DFT results

1. a Si dangling bond (backed by three O) with added O near the interface of SiO2 on Si(110), 4.3 Å into the amorphous SiO2 from interface 2: HISS (remark: one site in one model; the site was built around H, so may be tight; a lower structure may be missing; not checked against measurements) binding energy Eb referenced to an isolated O atom, positive for a bound state, with the defect charge unchanged at 0 5.04 eV, binding energy Eb referenced to an isolated O atom, positive for a bound state, with the defect charge unchanged at -1 7.16 eV, dissociation energy to release a free O atom with the Fermi level at the VBM of Si (positive if bound) 3.96 eV, energy gained on binding a free oxygen atom when the Fermi level lies at silicon mid-gap 5.08 eV, binding energy relative to an isolated O atom with the Fermi level at the Si conduction band minimum (positive = bound) 6.16 eV